Computed values

[PBE0-D3(BJ)] the gas-phase reaction RhCp(C2H4)(CO) → RhCp(C2H4) + CO (remark: not checked against measurements): DH_298 (bond dissociation enthalpy) = 219.6 kJ mol⁻¹, ΔS(298 K, 1 bar) for the reaction = 153 J/(mol K)
[HSE06//r²SCAN+rVV10] α-cristobalite SiO2(101) with 4.9 single silanols per nm², after adsorbing 3.7 HF per nm², 1.63 nm² cell: valence band edge of the slab, referenced to the vacuum level = -9.10 eV, lowest empty electronic level of the slab, measured from vacuum = -1.66 eV
[r²SCAN] InGaZnO4 in a low-density amorphous state at 4.75 g/cm³, Ga atom (neighbours O at 1.81, 1.82 and 1.83 Å; nearest metal In at 3.14 Å; 1.89 Å from the defect) at an O vacancy (charge +1; the missing O was bonded to 2 In and 1 Ga; nearest metals Ga at 1.9 Å, In at 2.0 Å, In at 2.5 Å, Ga at 3.3 Å and In at 3.7 Å) (remark: a learned potential made the glass; this form is never the stable one in HSE06): integrated s spin density within the atom's PAW sphere = 0.027 electrons, atomic p spin population (PAW sphere) = 0.053 electrons, d-orbital spin population in the atom's PAW sphere = 0.013 electrons
[ωB97M-V without VV10//ωB97X-D3(BJ)] gaseous LuOCl, name: chlorooxolutetium: molecular dipole moment = 7.50 D